{"formula": "FLi", "sg": "Fm3̄m", "xc": "revPBE", "theoretical widest gap near the Fermi level [eV]": 9.501, "theoretical gap between filled and empty levels [eV]": 9.501, "experiment": "band gap = 14.0 eV"}
{"formula": "PbSSnTe", "sg": "R3m", "case": "neutral tin vacancy defect, 28-atom host supercell, chemical potentials taken from the elemental phases", "xc": "DFT (PBE)", "formation energy [eV]": 1.4}
{"formula": "wurtzite AlSb", "sg": "P63mc", "case": "(11-20) surface, 6.6 Å film", "xc": "PBE+D3(BJ)", "ionization energy [eV]": 5.0, "experiment": "AlSb (phase not stated): ionisation energy = 5.22 eV (photothreshold)"}
{"formula": "ordered Si₀.₅Ge₀.₁₂₅Sn₀.₃₇₅", "sg": "R3m", "xc": "RPBE", "density of states within about 0.4 eV of the Fermi level [states/eV per atom]": 0.134}
{"formula": "GeN₂Zn(010) slab", "sg": "P2₁/c", "case": "15.9 Å thick", "xc": "DFT (PBEsol)", "theoretical smallest direct gap [eV]": 1.529, "experiment": "bulk GeN2Zn (Pna21): band gap = 3.3 eV (approximate value)"}
{"formula": "VS2", "sg": "R-3m", "case": "sheet, 1 layer", "xc": "r2SCAN meta-GGA", "theoretical band gap [eV]": 0.0}
{"formula": "AsHg₂I(112̄0) slab", "sg": "R3m", "case": "4.5 Å thick", "xc": "DFT (PBEsol)", "mean distance to the nearest neighbour [Å]": 2.602, "distance between the film's outermost nuclei [Å]": 3.212, "shortest distance between two atoms [Å]": 2.521}
{"formula": "Bi₂Se₂Te", "sg": "C2/m", "case": "isolated sheet, number of layers: 2", "xc": "PBE+D3(BJ)", "ionization energy [eV]": 5.3}
{"formula": "In2PSb", "sg": "P3m1", "case": "(11-20) surface, 6.5 Å film", "xc": "DFT-LDA", "ionization energy [eV]": 5.2}
{"formula": "rhombohedral GaLaO₃", "case": "neutral lanthanum vacancy defect, 30-atom host supercell, chemical potentials taken from the elemental phases", "xc": "DFT (PBEsol)", "formation energy [eV]": 12.8}
{"formula": "N₂VW", "sg": "P3̄m1", "xc": "WC", "density of states within about 0.2 eV of the Fermi level [states/eV per atom]": 0.500, "mean Fermi velocity [10⁵ m/s]": 4.890}
{"formula": "AgCu₃Hf₂Sc₂", "sg": "I4mm", "xc": "LAK", "remark": "doubtful: it includes the strain energy of another functional's geometry", "formation energy [eV/atom]": 0.0}
{"formula": "HfO2", "sg": "P42/nmc", "case": "(100) surface, 7.1 Å film", "xc": "rev-vdW-DF2", "electron affinity [eV]": 2.4, "experiment": "HfO2 (phase not stated): electron affinity = 2.7 eV"}
{"formula": "GaO₆Sc₃", "sg": "R3̄", "xc": "PW91", "remark": "doubtful: it includes the strain energy of another functional's geometry", "formation energy [eV/atom]": -3.1}
{"formula": "SeSnTi(112̄0) slab", "sg": "P3m1", "case": "6.7 Å thick", "xc": "DFT (PBEsol)", "work function [eV]": 4.3}
{"formula": "NbO₅V", "sg": "Cm", "case": "tin dopant on a niobium site, 1 out of 4", "xc": "r2SCAN meta-GGA", "substitution energy [eV]": 6.5}
{"formula": "Al₈Nb₂Ti", "sg": "C2/m", "xc": "r2SCAN+rVV10", "density of states within about 0.4 eV of the Fermi level [states/eV per atom]": 0.419}
{"formula": "Bi₂MgTiZr₂", "sg": "Immm", "xc": "PET-OMat-S (machine-learned potential)", "remark": "without LO-TO splitting", "highest zone-center phonon frequency [cm-1]": 283}
{"formula": "MgO₆PbTi₂", "sg": "I4mm", "xc": "DFT (PBEsol)", "volume [Å³/atom]": 13}
{"formula": "BReW", "sg": "Fmmm", "xc": "SevenNet-0 (machine-learned potential)", "volume [Å³/atom]": 12}
{"formula": "ordered Zr₀.₅Ti₀.₅N", "sg": "R3̄m", "case": "neutral zirconium vacancy defect, simulation box of 32 atoms", "xc": "optB86b-vdW", "density of states within about 0.4 eV of the Fermi level [states/eV per atom]": 0.327}
{"formula": "alpha-O₅SV", "sg": "P4/n", "case": "neutral hydrogen at an interstitial site, simulation box of 28 atoms", "xc": "DFT (PBEsol)", "net spin moment of the cell [μB]": 5}
{"formula": "2H-AlN(112̄0) slab", "case": "9.4 Å thick", "xc": "AM05", "ionization energy [eV]": 5.9, "experiment": "AlN (P63mc): ionisation energy = 9.5 eV (air-exposed epitaxial film, unchanged after sputter and anneal, synchrotron ARUPS)"}
{"formula": "HfZrVSe6", "case": "sheet", "xc": "DFT (PBEsol)", "remark": "doubtful: it includes the strain energy of another functional's geometry", "formation energy [eV/atom]": -1.0}
{"formula": "AuPdSn₈(010) slab", "sg": "C222", "case": "11.5 Å thick", "xc": "r2SCAN+rVV10", "surface energy [J/m2]": 0.6}
{"formula": "CrMo₂N₄W(112̄0) slab", "sg": "P3̄m1", "case": "5.6 Å thick", "xc": "DFT-LDA", "remark": "doubtful", "surface energy [J/m2]": 2.8}
{"formula": "LiSc", "sg": "P4/nmm", "case": "(100) surface, 6.4 Å film", "xc": "DFT (PBEsol)", "density of states within about 0.2 eV of the Fermi level [states/eV per atom]": 1.143}
{"formula": "ordered Hf₀.₅Zr₀.₅O₂", "sg": "P2₁/m", "xc": "DFT (PBE)", "remark": "doubtful: it includes the strain energy of another functional's geometry", "formation energy [eV/atom]": -3.5}
{"formula": "Lu2TaNbO8", "sg": "P2", "xc": "r2SCAN meta-GGA", "hole mass (harmonic mean over directions) [m_e]": 1.776, "energy of mixing from LuTaO4 and LuNbO4 in the P2/c structure [meV/atom]": 0.604}
{"formula": "cubic BaO₃Ti", "xc": "r2SCAN meta-GGA", "lattice constant a [Å]": 3.994, "density [g/cm³]": 6.077, "mean distance to the nearest neighbour [Å]": 2.162, "mean distance from Ba to its 12 nearest neighbours [Å]": 2.824, "experiment": "a = 4.005 Å (cubic perovskite, above 120 C), density = 6.02 g/cm³ (cubic)"}
{"formula": "Mg6Zn2Te7Se", "sg": "Imm2", "xc": "optB88-vdW", "hole mass (harmonic mean over directions) [m_e]": 0.521}
{"formula": "zinc-blende CSi", "case": "phosphorus dopant on a carbon site, 1 out of 16", "xc": "PW91", "remark": "doubtful: it includes the strain energy of another functional's geometry", "substitution energy [eV]": 2.1}